Within r2SCAN+rVV10, (0001)-oriented wurtzite Ga₀.₆₇Sc₀.₃₃N between short-circuited tantalum-terminated TaN(111) electrodes (8 cation planes thick, ordered alloy with zigzag chains of the rarer cation, rock-salt TaN strained to fit the film, single domain, at the interface that the polarization points away from) (remark: not checked against measurements; the electrode is strained by up to 6.5%; an interface reacted) is found to have an areal density of contacts from the film's Sc to the electrode's Ta of 10.6 per nm², a shortest length of contacts from the film's Sc to the electrode's Ta of 2.98 Å and a mean length of contacts from the film's Sc to the electrode's Ta of 3.10 Å.

(0001)-oriented wurtzite Al₀.₇₅Sc₀.₂₅N between short-circuited tantalum-terminated TaN(111) electrodes (8-cation-layer film, minority cations ordered in zigzag chains, rocksalt TaN electrodes strained to the film lattice, monodomain with sharp interfaces, at the contact where P points toward the electrode) was studied in r2SCAN+rVV10 (remark: not checked against measurements; an electrode reconstructed), where its areal density of contacts from the film's Sc to the electrode's Ta equals 8.4 per nm², its shortest length of contacts from the film's Sc to the electrode's Ta equals 3.19 Å and its mean length of contacts from the film's Sc to the electrode's Ta equals 3.25 Å.